an O vacancy near the interface of amorphous Al2O3 on β-Ga2O3(-201), 0.7 Å into the amorphous Al2O3 from interface 2, at a site bonded to 2 Al + 2 Ga by r²SCAN (remark: one site in one model; a metastable level in HSE06; a lower structure may be missing; the same calculation in HSE06 missed its lab check) -> thermodynamic transition level ε(+2/+1) relative to the β-Ga2O3 VBM 2.92 eV